thermal ALD of Rh on Rh(111) from Rh(acac)(CO)2, then O2, doses: 10 Pa for 2 s then 100 Pa for 10 s, with 5 s purges, acac: acetylacetonate by a mean-field microkinetic model on r2SCAN+rVV10//rev-vdW-DF2 (worse than guessing on published processes) (remark: this model missed its lab check; depends on steps whose barriers are unknown; the model has no sink for the precursor's carbon, so any that stays limits growth; the slab's lower magnetic state isn't used; self-limited growth, with solid C favoured) → net number of Rh atoms deposited per unit area per cycle at 200 °C 3.9 atoms/nm²
thermal ALD of RhSi on Si-terminated MnP-type RhSi(011) (axes b < a < c) from Rh(Me-amd)(CO)2, then SiH3Cl, doses: 10 Pa for 2 s then 100 Pa for 10 s, with 5 s purges, Me-amd: N,N'-dimethylacetamidinate by a mean-field microkinetic model on optB88-vdW//rev-vdW-DF2 (worse than guessing on published processes) (remark: this model missed its lab check; growth from the precursor alone may be false; the precursor already loosens a ligand as it lands; the model has no sink for the precursor's carbon, so any that stays limits growth; some by-products' volatility is assumed; unlimited, CVD-like growth from an endless supply of gas, with solid C favoured) → net number of Rh atoms deposited per unit area per cycle at 200 °C 5.2 atoms/nm², net number of Si atoms deposited per unit area per cycle at 200 °C 6.9 atoms/nm²